First-principles data

We ran RPBE//r²SCAN+rVV10 on the reaction Ni(C2H5)2* → Ni vacancy + Ni(C2H5)2(g) at a top Ni atom (originally bonded to 5 Cl) on NiCl2(10-14) (1.44 nm² cell) (remark: not checked against measurements; includes a rearrangement of the surface; its electronic state is in doubt) and found that its desorption energy of the volatile etch product is 0.66 eV.

We ran HSE06-D3(BJ)//r²SCAN+rVV10 on the reaction HfCl* + 3 F* → Hf vacancy + HfF3Cl(g) at a top Hf atom (originally bonded to 6 F) on glassy HfF4 (surface area of 1.39 nm² per cell) (remark: not checked against measurements; one site of one small amorphous model) and found that its desorption energy of the volatile etch product is 2.75 eV.

When the reaction Al* + 3 F* → Al vacancy + AlF3(g) at a top Al atom (originally bonded to 5 F) on glassy AlF3 (surface area of 1.39 nm² per cell) is calculated with HSE06-D3(BJ)//r²SCAN+rVV10 (remark: not checked against measurements; one site of one small amorphous model), the desorption energy of the volatile etch product is 3.93 eV.

We ran HSE06-D3(BJ)//r²SCAN+rVV10 on the reaction TiCl3* + F* → Ti vacancy + TiFCl3(g) at a top Ti atom (originally bonded to 4 O and 2 F) on fluorinated anatase TiO2(101) carrying 10.3 F/nm² (surface area of 1.16 nm² per cell) (remark: not checked against measurements; a state may be metastable) and found that its desorption energy of the volatile etch product is 2.31 eV.

When the reaction Zr(PMe3)* + 4 F* → ZrF4(PMe3)(g) at the added Zr atom (originally bonded to 6 F) on β-ZrF4(100) with one added ZrF4 unit (surface area of 1.54 nm² per cell) is calculated with ωB97M-V//r²SCAN+rVV10 (remark: not checked against measurements; a state may be metastable), the desorption energy of the volatile etch product is 2.58 eV.

When the reaction Al(dmae)3* + 3 H* (on O) → Al vacancy holding 3 H + Al(dmae)3(g) (dmae = 2-dimethylaminoethoxide) at a top Al atom (originally bonded to 3 O) on clean (0001) facet of α-Al2O3 (surface area of 1.37 nm² per cell) is calculated with ωB97M-V//r²SCAN+rVV10 (remark: not checked against measurements; a state may be metastable; crowded by its periodic images), the desorption energy of the volatile etch product is 6.71 eV.

We ran HSE06-D3(BJ)//r²SCAN+rVV10 on the reaction ZnCl2(N2H4)* + 2 H* (on O) → Zn vacancy holding 2 H + ZnCl2(N2H4)(g) at a top Zn atom (originally bonded to 3 O) on bare wurtzite ZnO(10-10) (1.34 nm² cell) (remark: not checked against measurements; a state may be metastable) and found that its desorption energy of the volatile etch product is 3.86 eV.

When the reaction InH2* + F* → In vacancy + InH2F(g) at a top In atom (originally bonded to 3 O and 3 F) on bixbyite-structure In2O3(111) fluorinated to 3.4 F per nm² (surface area of 1.78 nm² per cell) is calculated with r²SCAN+rVV10 (remark: not checked against measurements; a state may be metastable), the desorption energy of the volatile etch product is 3.89 eV.

We ran r²SCAN+rVV10 on the reaction Pd(PMe3)* + 2 Cl* → Pd vacancy + PdCl2(PMe3)(g) at a top Pd atom (originally bonded to 4 Cl) on (110) facet of α-PdCl2 (surface area of 1.55 nm² per cell) (remark: not checked against measurements) and found that its desorption energy of the volatile etch product is 3.47 eV.

We ran r²SCAN+rVV10 on the reaction Zn(HCOO)2* → Zn vacancy + Zn(HCOO)2(g) at a top Zn atom (originally bonded to 4 Cl) on (100) crystal face of the δ form of ZnCl2 (surface area of 1.82 nm² per cell) (remark: not checked against measurements) and found that its desorption energy of the volatile etch product is 2.98 eV.

We ran RPBE//r²SCAN+rVV10 on the reaction La(CH3)* + 2 Cl* → La vacancy + LaCl2(CH3)(g) at a top La atom (originally bonded to 8 Cl) on (10-10) facet of LaCl3 (surface area of 1.96 nm² per cell) (remark: not checked against measurements) and found that its desorption energy of the volatile etch product is 2.01 eV.

When the reaction Ga(NH3)2* + 3 F* → Ga vacancy + GaF3(NH3)2(g) at a top Ga atom (originally bonded to 5 F) on fivefold-coordinated site on GaF3(01-12) (surface area of 2.01 nm² per cell) is calculated with HSE06-D3(BJ)//r²SCAN+rVV10 (remark: not checked against measurements; a state may be metastable), the desorption energy of the volatile etch product is 4.30 eV.